Sr₅Si₂Se (P4/mmm, #123), neutral Si monovacancy, 32-atom cell, μi = μi(pure element) by GGA-PBEsol => formation energy 0.48 eV
ordered Sc₀.₂₅In₀.₇₅N (Pm3̄m, #221), neutral Sc self-interstitial, 32-atom cell, μi = μi(pure element) by GGA-PBEsol (remark: doubtful) => formation energy 4.65 eV
ordered Mg₀.₅Zn₀.₅O (R3̄m, #166), neutral Zn monovacancy, biaxially strained by -3% in the (0001) plane ({111} in cubic notation), cell of 28 atoms, elemental reference states by SevenNet-l3i5 (machine-learned potential) => formation energy 3.80 eV
spinel MgGa2O4 (Fd-3m), neutral Mg vacancy, 28-atom cell, from the pure elements by MACE-MPA-0 (machine-learned potential) => formation energy 8.45 eV
beta-Ge3N4 (P63/m), neutral H interstitial, 28-atom cell, N-rich by optB86b-vdW (remark: doubtful: it includes the strain energy of another functional's geometry) => formation energy 1.71 eV
TiSnS₃Se (P3m1, #156), neutral Sn self-interstitial, 24-atom cell, μi = μi(pure element) by vdW-DF-cx (remark: doubtful: it includes the strain energy of another functional's geometry) => formation energy 0.41 eV
ordered WS₁.₅Se₀.₅ (P3̄m1, #164), neutral Se monovacancy, 36-atom cell, μi = μi(pure element) by r²SCAN (remark: doubtful: it includes the strain energy of another functional's geometry) => formation energy 2.58 eV
KAg3Se2 (C2/m), neutral Ag vacancy (next to 7 Ag and 3 Se), 36-atom cell, from the pure elements by MACE-MPA-0 (machine-learned potential) => formation energy 0.17 eV
NiS (P-3m1), neutral S-on-Ni antisite, 36-atom cell, Ni-rich by r²SCAN => formation energy 4.16 eV
zinc-blende InP (F-43m), neutral P vacancy, 32-atom cell, In-rich by PET-OMat-S+D3(BJ) (machine-learned potential) => formation energy 1.83 eV
KMo₂AgC₂ (P6̄m2, #187), neutral C monovacancy, 24-atom cell, μi = μi(pure element) by revPBE (remark: doubtful: it includes the strain energy of another functional's geometry) => formation energy 0.82 eV
cristobalite-type boron orthophosphate (I4̄, #82), neutral P monovacancy, 30-atom cell, μi = μi(pure element) by MACE-MPA-0 (machine-learned potential) => formation energy 12.01 eV
ordered Ga₀.₅Al₀.₅As₀.₅Sb₀.₅ (R3m, #160), neutral Sb monovacancy, 28-atom cell, μi = μi(pure element) by GGA-PBEsol => formation energy 2.43 eV
zinc-blende aluminium antimonide, neutral Al monovacancy, Sb-rich limit, 32-atom supercell by PET-OMat-S (machine-learned potential) => formation energy 2.28 eV
ordered In₀.₅Al₁.₅O₃ (R3, #146), neutral antisite In on the Al sublattice (site 2 of 3), 40-atom cell, μi = μi(pure element) by WC (remark: doubtful: it includes the strain energy of another functional's geometry) => formation energy 4.42 eV
WMoCuAl₅ (P4/mmm, #123), neutral antisite W on the Al sublattice (next to 8 Al and 4 W), 32-atom cell, μi = μi(pure element) by GGA-PBEsol => formation energy 1.51 eV
delafossite PdCoO2 (R-3m), neutral Co vacancy, 28-atom cell, from the pure elements by GGA-PBEsol => formation energy 3.00 eV
titanium(III) nitride (Immm, #71), neutral O interstitial, (110) biaxial strain ε = +1%, 32-atom cell, N-rich limit by GGA-PBEsol => formation energy 2.14 eV
ordered Sn₀.₅Si₀.₅O₂ (I4₁/amd, #141), neutral Sn monovacancy, 36-atom cell, μi = μi(pure element) by GGA-PBE => formation energy 11.01 eV
ordered Ge₀.₅Si₀.₅O₂ (P4̄2₁m, #113), neutral Ge monovacancy, 24-atom cell, μi = μi(pure element) by GGA-PBE (remark: doubtful: it includes the strain energy of another functional's geometry) => formation energy 10.26 eV
HfZrO4 (I41/a), neutral Hf vacancy, 24-atom cell, from the pure elements by MACE-MPA-0 (machine-learned potential) => formation energy 15.89 eV
TaTi₃Si₂Ge₂ (Pmmm, #47), neutral Ti monovacancy (site 1 of 3), 32-atom cell, μi = μi(pure element) by PET-MAD-S 1.6 (machine-learned potential) => formation energy 1.33 eV
molybdenum(IV) telluride, neutral Mo monovacancy in a sheet, Te-rich limit, 36-atom supercell by SevenNet-0 (machine-learned potential) => formation energy 0.39 eV
TaW2Mo2N5 (P-6m2), neutral N vacancy (next to 6 W), 40-atom cell, from the pure elements by PET-OMAD-S (machine-learned potential) => formation energy 0.66 eV
chalcopyrite zinc germanium diphosphide (I4̄2d, #122), neutral Ge monovacancy, 32-atom cell, μi = μi(pure element) by r²SCAN => formation energy 4.55 eV
PdSeS (Pca2₁, #29), neutral O interstitial, 24-atom cell, μi = μi(pure element) by MACE-MPA-0 (machine-learned potential) (remark: doubtful: it includes the strain energy of another functional's geometry) => formation energy 0.39 eV
wolframite-type indium orthotantalate, neutral antisite In on the Ta sublattice, 24-atom cell, μi = μi(pure element) by GGA-PBE (remark: doubtful: it includes the strain energy of another functional's geometry) => formation energy 9.31 eV
gallium monophosphide (R3̄m, #166), neutral Li interstitial, Ga-rich limit, 28-atom supercell by LDA => formation energy 0.26 eV
ordered Mg₀.₂₅Cd₀.₂₅Zn₀.₅O (Pm, #6), neutral Cd monovacancy, 32-atom cell, μi = μi(pure element) by GGA-PBEsol => formation energy 4.62 eV
Hf8C5 (R-3m), neutral H interstitial, 26-atom cell, C-rich by GGA-PBE => formation energy -0.72 eV
ordered InP₀.₄As₀.₂Sb₀.₄ (Cm, #8), neutral Sb monovacancy (site 1 of 2), 30-atom cell, μi = μi(pure element) by r²SCAN (remark: doubtful) => formation energy 1.96 eV
TiNbAl₆ (C2/m, #12), neutral Al monovacancy (next to 8 Al, 1 Nb and 3 Ti), 24-atom cell, μi = μi(pure element) by SevenNet-0 (machine-learned potential) => formation energy 1.42 eV